Simulation summary

Task: estimate the r2SCAN+rVV10 result for an isolated slab with 12 metal-atom layers built from bulk P21/c Hf0.5Zr0.5O2 in the (011) orientation (alternating Hf and Zr planes, bare surfaces) (remark: the same calculation in HSE06 missed its lab check; the k-mesh can miss a band edge).
Answer: ionisation energy (from the bulk band edge, mean of both faces) 6.31 eV

Task: estimate the one-shot HSE06 on r2SCAN+rVV10 orbitals and geometries result for an isolated slab with 5 metal-atom layers built from bulk P21/c ZrO2 in the (-111) orientation (peroxo groups on both surfaces from 4 additional O per 44 Å² on each) (remark: this method missed its lab check; the k-mesh can miss a band edge).
Answer: ionisation energy (from the bulk band edge, mean of both faces) 9.54 eV

Q: What does HSE06 on r2SCAN+rVV10 geometries give for a freestanding HfO2 membrane with (001) faces and 4 cation layers, derived from the tetragonal P42/nmc polymorph (indexed in a 3.6 × 3.6 × 5.2 Å basis, double-sided H2O adsorption, 2 per side per 25 Å² cell) (remark: not checked against measurements; the film left that phase as it relaxed, and what it became depends on the search; sensitive to the arrangement of H; the k-mesh can miss a band edge)?
A: The ionisation energy (mean of both faces) is 7.09 eV, the electron affinity (mean of both faces) is 0.82 eV and the calculated band gap (counting any surface states) is 6.27 eV.